m-HfO<sub>2</sub>, magnesium–niobium complex (Mg<sub>Hf</sub>–Nb<sub>Hf</sub>), charge 0, spin 1/2, about C1 symmetry, nucleus: Hf with 7 O at 2.06 to 2.23 Å, 2.23 Å from the atom with the most spin / r2SCAN on HSE06 geometries (remark: this charge is never the stable one) / net spin on the atom (in its Voronoi cell) -0.012 electrons